Computed values

With DFT-PBEsol, we obtain for LaNa₂CsCl₆ (R3) (remark: doubtful) a directionally averaged hole effective mass (harmonic mean) of 2.743 mₑ.
With DFT-PBEsol, we obtain for VSrNO₂ (Ima2) a cell volume per atom of 11.5 Å^3/atom.
Calculations on Al₂GaBAs₄ (R3m) with DFT-PBEsol yield a ΔEf of -0.15 eV/atom.
Calculations on AgTiZr (P4/mmm) (on the lattice of ZrTiCu) with hybrid DFT (HSE06) yield a theoretical VBM–CBM gap of 0.00 eV.
With HSE12s, we obtain for GaRu₃ (Fm-3m) (on the lattice of Fe3Ga) a DOS near EF (about ±0.2 eV) of 0.993 states/eV per atom and a mean Fermi velocity ⟨vF⟩ of 2.169 10⁵ m/s.
With HISS, we obtain for LuFrTe₂ (P6₃/mmc) a cell volume per atom of 39.0 Å^3/atom.
Calculations on SrNi (P63/mmc) with hybrid DFT (HSE06) yield a lowest zone-center optical phonon frequency (negative if imaginary) of 35.50 1/cm.
Calculations on VNi2Al2Ga (I4/mmm) with DFT-PBEsol yield a DOS near EF (about ±0.4 eV) of 0.523 states/eV per atom, a modulus of rigidity (Hill average) of 70.26 GPa, an isotropic Young's modulus in the Voigt–Reuss–Hill (VRH) scheme of 185.1 GPa, a maximum phonon frequency at Γ (simulation cell) of 389.7 1/cm, an energy relative to the composition-weighted average of VNi₂Al₃ and VNi₂Ga₃ in their P4/mmm forms of -20.52 meV/atom and a Poisson's ratio νH in the Hill approximation of 0.317.
With DFT-PBEsol, we obtain for ZnIrPt₂ (Cmmm) a DOS near EF (about ±0.2 eV) of 0.705 states/eV per atom, a mean Fermi velocity ⟨vF⟩ of 5.360 10⁵ m/s, a modulus of rigidity (Hill average) of 115.1 GPa, an isotropic Young's modulus in the Voigt–Reuss–Hill (VRH) scheme of 302.2 GPa, a direction-averaged Drude plasma frequency of 7.231 eV and a (ρλ)_avg over directions of 6.397 10⁻¹⁶ Ω m².
With BEEF-vdW, we obtain for Ga₃BP₄ (R3m) (+2% uniaxial strain along [0001], other dimensions held) a total energy per atom referenced to zero strain of 4.655 meV/atom and an axial stress under uniaxial loading (tensile positive) of 3.922 GPa.
Calculations on La2MnO4 (I4/mmm) (at 16 GPa) with PBEsol+SOC yield a DOS near EF (about ±0.4 eV) of 0.210 states/eV per atom, a highest spin magnetic moment among all atomic sites of 2.622 μ_B and a largest magnitude of the atomic orbital moment μL of 0.034 μ_B.
Calculations on WTi₂B₆ (R-3m) with DFT-PBEsol yield a DOS near EF (about ±0.2 eV) of 0.255 states/eV per atom, a modulus of rigidity (Hill average) of 251.5 GPa, an isotropic Young's modulus in the Voigt–Reuss–Hill (VRH) scheme of 588.1 GPa, an elastic constant C11 of 673.9 GPa, an elastic constant C12 of 107.9 GPa and an elastic constant C13 of 156.9 GPa.
With DFT (r2SCAN), we obtain for ordered Cd₀.₂₅Hg₀.₇₅S₀.₇₅Se₀.₂₅ (R3m) a ΔEf of -0.38 eV/atom.
Calculations on SrBa₂S₃ (P-3m1) with DFT (r2SCAN) yield a directionally averaged hole effective mass (harmonic mean) of 0.608 mₑ.
With r2SCAN+D3(BJ)-ATM, we obtain for SrP₂O₆ (C2/m) a me* of 0.48 mₑ.
Calculations on LiKO (I4/mmm) with r2SCAN+rVV10 yield a cell volume per atom of 19.4 Å^3/atom.
Calculations on NiPd₅ (P4/mmm) with HISS (remark: doubtful) yield a cell volume per atom of 14.6 Å^3/atom.
Calculations on CuBa₂O₂I (R-3m) with DFT-PBEsol (remark: without LO-TO splitting) yield a highest phonon wavenumber at q = 0 (without LO–TO splitting) of 643 1/cm.
Calculations on SnCl₃Br (Pmn2₁) (at 1.5 GPa) with HSE06+D3 yield a largest Cl–ligand distance in the first coordination shell of 2.289 Å and a volumetric change of -17.78 %.
With r2SCAN+SOC, we obtain for GaAg₃La (Cm) (remark: doubtful: it relaxed to a cell whose proportions differ from the given one's by over 8%) a cell volume per atom of 21.6 Å^3/atom.
With N12, we obtain for ordered Cd₀.₅Hg₀.₅Se₀.₂₅S₀.₅Te₀.₂₅ (Pm) a ΔEf of -0.30 eV/atom.
With hybrid DFT (HSE06), we obtain for WHfSi (Fmmm) a DOS near EF (about ±0.2 eV) of 0.474 states/eV per atom.
With B1WC, we obtain for SnZrHfSe₆ (P312) (-1.5% biaxial strain in the (0001) plane, other dimensions held) a theoretical VBM–CBM gap of 0.68 eV.
With M06-SX, we obtain for CuSn2 (Fm-3m) (on the lattice of PdSn2) (remark: doubtful) a DOS near EF (about ±0.2 eV) of 0.428 states/eV per atom and a mean Fermi velocity ⟨vF⟩ of 13.08 10⁵ m/s.